First-principles data

Zr2CoGa3 [P63/mmc], (10-10)-oriented surface, slab thickness = 13.5 Å | HSE06 | theoretical band gap 0.00 eV
Fe4Co2PdNi [P4mm], Ru substituting for Co (13-fold site), 25% Ru | LDA | density of states within about 0.4 eV of the Fermi level 1.240 states/eV per atom | spin polarisation near the Fermi level -6.30 % | net spin moment of the cell 21.88 μB | largest spin moment on one atom 2.702 μB
Hf6MoAl [I4/mmm], (100)-oriented surface, slab thickness = 6.8 Å | r²SCAN | theoretical band gap 0.00 eV
Sc4ZrN5 [Immm] | r2SCAN+SOC (remark: doubtful: it includes the strain energy of another functional's geometry) | formation energy -2.18 eV/atom
K2MnH6 [Fm-3m], (110)-oriented surface, slab thickness = 11.4 Å | HSE06 | electron affinity 2.25 eV
Na [Im-3m], (111)-oriented surface, slab thickness = 14.5 Å | PET-MAD-S 1.6 (machine-learned potential) | surface energy 0.29 J/m2; vs expt.: Na (bcc, Im-3m): mean surface energy = 0.273 J/m² (polycrystal, ultrasonic measurement)
ZnSb2 [P21/c], (100)-oriented surface, slab thickness = 9.8 Å | MS-PBEl (remark: doubtful: it includes the strain energy of another functional's geometry) | surface energy 0.23 J/m2
HfAu4Ga, (100) thin film, approximately 7 Å in thickness, {110}-oriented in the parent tetragonal frame, palladium in place of the outermost gold | PBEsol | density of states within about 0.2 eV of the Fermi level 0.465 states/eV per atom
AgBiW2O8 [I-4], neutral interstitial hydrogen (H_i), calculated in a cell of 24 atoms | r²SCAN | theoretical widest gap near the Fermi level 2.003 eV | theoretical gap between filled and empty levels 0.621 eV
GaAlPSb [P-4m2], neutral Ga interstitial, 32-atom cell | r2SCAN+D4 | theoretical widest gap near the Fermi level 0.538 eV | theoretical gap between filled and empty levels 0.000 eV
YCuW2O8 [P2/c], titanium on the yttrium site (Ti_Y), site fraction 1/4 | PBEsol | net spin moment of the cell 1 μB | largest spin moment on one atom 0.509 μB
CoCuAl [P21/m], (100) surface, 7.7 Å film | PBEsol | density of states within about 0.2 eV of the Fermi level 0.881 states/eV per atom | spin polarisation near the Fermi level -54.54 % | largest spin moment on one atom 1.325 μB
K2PtI2Br2 [Cmmm] | PBEsol | bulk modulus 11 GPa
LiNbO2 [P63/mmc], Sb substituting for Nb, 1 in 8 | HISS | theoretical widest gap near the Fermi level 1.278 eV | theoretical gap between filled and empty levels 0.791 eV
La5P4Sb [C2/m], (100)-oriented surface, slab thickness = 12.4 Å | vdW-DF-cx | density of states within about 0.2 eV of the Fermi level 0.254 states/eV per atom
Ge4Si5C3 [P3m1], neutral vacancy on the carbon sublattice (V_C) (site 2 of 3), 36-atom cell, chemical potentials of the pure elements | PBEsol | formation energy 1.09 eV